When the gas-phase ion-pair formation e⁻ + TaClBr → TaBr⁺ + Cl⁻ + e⁻ is calculated with r2SCAN-D4//ωB97X-D3(BJ) (remark: not checked against measurements; a ground state's spin is unsure), the thermochemical threshold at 0 K is 8.95 eV. We ran PBE0-D3(BJ)//ωB97X-D3(BJ) on gaseous MoCl2(NCMe)2⁺ (quartet, cation of: bis(acetonitrile)dichloromolybdenum) and found that its electronic energy of the doublet relative to the quartet is 0.33 eV. We ran r2SCAN-D4/SMD//B3LYP-D4 on the acid hydrolysis reaction [PH(O)2–F]⁻(aq) + H3O⁺(aq) (P–F cleavage) (3 further explicit waters, etchant at 1 mol/L, associative path) (remark: this method missed its lab check; in ωB97M-V/SMD it lies below a neighboring minimum, so is no barrier from that side; probably too high, as the hydronium must stay beside the bond) and found that its free energy of the hydrogen-transfer transition state TS2 with respect to the isolated reactants at 25 °C is 68.5 kJ/mol. When O–O bond cleavage (O2* → 2 O*) on Rh(111) at a Cp precoverage of 1.9 per nm² (1.57 nm² cell) is calculated with harmonic transition-state theory on r2SCAN+rVV10//rev-vdW-DF2 (remark: the same calculation in rev-vdW-DF2 missed its lab check on clean surfaces' barriers; any barrier to entering the layer is left out; the slab's lower magnetic state isn't used), the decadic logarithm of the reactive sticking coefficient at 300 °C in the absence of blocking by the layer is 0.0. We ran PBEsol on r2SCAN+rVV10 geometries on an isolated slab with 7 metal-atom layers built from bulk Fm-3m HfO2 in the (110) orientation (bare, held to its symmetry) (remark: not checked against measurements) and found that its ΔE_bulk of the parent phase relative to the m-phase (P21/c) is 203.4 meV per cation. We ran r2SCAN+rVV10 on the reaction Ga(CH3)3(g) → Ga(CH3)2* + CH3* (dissociative adsorption; Ga(CH3)2 goes to the N atom and CH3 to the Al atom) at two bonded surface atoms (bare Al and bare N) on clean AlN(10-10) (1.23 nm² cell) (remark: this method missed its lab check on barriers; no saddle was found) and found that its activation energy from the start of the reaction path is 0.00 eV. We ran r2SCAN+rVV10 on a gain peak (mostly the Si-H stretch of SiH bonded to three Si) in the infrared difference spectrum (after less before, reacting groups only, field normal to the surface, 20 cm-1 line width) of the step PH3(g) → PH2* + H* (at two neighbouring top atoms (bare Si and bare Si)) on Si(111) covered with hydrogen except at the reacting site (1.2 nm² cell) (remark: the product may have lower forms) and found that its harmonic frequency is 2150 cm⁻¹. When gaseous Zn2(S2CNEt2)2(Et)2 in the saturated vapor over solid Zn2(S2CNEt2)2(Et)2 (molecular crystal, space group P21/c, 2 formula units per primitive cell) is calculated with PBE0-D4//rev-vdW-DF2 (remark: the same calculation in rev-vdW-DF2 missed its lab check on differences between like compounds; melting and decomposition are ignored; this method overstates metal-organics' vapor pressures, on average over tenfold), the mole fraction in the saturated vapor at a total pressure of 1 Torr is 0.00076. We ran r2SCAN-D4//PBE0-D3(BJ) on the gas-phase reaction Sc(NEtMe)3 + NH3 → Sc(NH2)(NEtMe)2 + HNEtMe (remark: not checked against measurements) and found that its enthalpy change of the reaction at 298 K is 0.7 kJ/mol. We ran rev-vdW-DF2 on adsorbed N atom on the bare (111) surface of copper (coverage 1.14 per nm²) (remark: the same calculation in r2SCAN+rVV10 missed its lab check) and found that its adsorption energy, negative when adsorption is favourable is -3.87 eV and its adsorption energy referenced to half a gas-phase N2 molecule is 1.28 eV. When a complex of a C-on-O substitution and an Al-on-Si substitution in α-quartz silica (P3221) (charge +1, atom: C with 1 O at 1.29 Å, 1 Si at 1.92 Å and 1 Al at 2.00 Å, part of the defect) is calculated with r²SCAN, the ground-state Bader charge of C is -0.21 e. When Cu on Zn's site next to Li on Zn's site in wurtzite ZnO (P63mc) (in its lowest form at each charge) is calculated with HSE (remark: not checked against measurements), the formation energy change ΔE_form at the VBM for defect charge -1 and a -1.5% hydrostatic change in cell volume is -53 meV, the formation energy change ΔE_form at the VBM for defect charge -1 and a +1.5% hydrostatic change in cell volume is 42 meV, the strain-induced shift in formation energy under -2% in-plane biaxial strain on (001), q = -1, EF = E_VBM is -105 meV, the strain-induced shift in formation energy under +2% in-plane biaxial strain on (001), q = -1, EF = E_VBM is 27 meV, the change in defect formation energy at -1% strain under uniaxial stress along [100] for charge state -1, most favorable orientation, Fermi level at the VBM is -27 meV and the change in defect formation energy at +1% strain under uniaxial stress along [100] for charge state -1, most favorable orientation, Fermi level at the VBM is -13 meV. When a surface Si atom (bonded to 3 N, and to Cl of the adsorbate; 0.4 Å above the adsorbate-free surface's top heavy atom; Si-N 1.71 to 1.72 Å, Si-adsorbate Cl 2.06 Å; one of 2 alike) beside reacted HfCl4 (split into Cl2Hf (on N and Si) and 2 × Cl (on Si)) on adsorbate-free β-Si3N4(10-10) (coverage 0.76 per nm²) is calculated with r2SCAN on r2SCAN+rVV10 geometries (remark: other products may be lower), the Bader charge on Si in the ground state is 3.05 e, the q_Bader(Si) with the core hole (hole charge included) is 2.91 e and the spread of initial-state Si 2p3/2 binding-energy shifts over like sites (maximum minus minimum) is 0.18 eV. We ran r2SCAN+rVV10 on the reaction Si-C + NH3 → Si-NH2 + H-C of one molecule with one Si-C bond in a-SiCN:H with 21 at.% H (modeled as Si46N32C26H28) (at one 1.91 Å bond picked as typical, with the attacked Si bonded to 2 N and 2 C, and the leaving C to 4 Si at angles of 98°, 118° and 137° to the bond) (remark: this method missed its lab check on reaction energies; the glass is a bond-switching model; other bonds change too; this glass's gap and easiest reactions may be those of defects) and found that its Gibbs free energy of reaction at 25 °C with each gas at 1 bar is 1.46 eV, its Gibbs free energy of reaction at 400 °C with each gas at 1 bar is 2.15 eV and its Gibbs free energy of reaction at 900 °C with each gas at 1 bar is 3.03 eV. We ran r2SCAN with half a core hole on an O atom (neighbours Ga at 1.78 Å (which has 4 O), Ga at 1.85 Å (4 O), In at 2.16 Å (6 O); 2.92 Å from the defect) at an O vacancy (charge +2; the missing O was bonded to 1 In and 2 Ga; nearest metals Ga at 2.6 Å, In at 2.7 Å, Ga at 2.8 Å, Zn at 3.3 Å and Ga at 3.3 Å) in amorphous In-Ga-Zn oxide (In:Ga:Zn = 2:1:2) (remark: such values missed their lab check; a learned potential made the glass) and found that its ΔE_onset (O K-edge XAS, relative to the same atom without the defect) is -0.41 eV and its O K-edge XAS centroid shift vs. the same atom in the defect-free structure is -0.20 eV. When the aqueous cleavage of the Si-O bond of Si(OH)2-O in the ring Si(OH)2O(SiH2O) (a cluster model of strained SiO2) by acid hydrolysis with H3O⁺ (3 further explicit waters, etchant at 1 mol/L, associative path) is calculated with DLPNO-CCSD(T)/CBS//B3LYP-D4 plus ωB97M-V/SMD solvation (remark: this method missed its lab check; the change with temperature is unreliable; probably too high, as the hydronium must stay beside the bond), the common logarithm of the transition-state theory (TST) rate per bond per second in 1 molar etchant at 80 °C is 3.1 and the common logarithm of the transition-state theory (TST) rate per bond per second in 1 molar etchant at 160 °C is 2.9.